formula  space group  functional  formation energy [eV/atom]
InBNP  P3m1, #156  rSCAN  -0.2
Y3TaO7  C2221  SevenNet-0 (machine-learned potential)  -3.4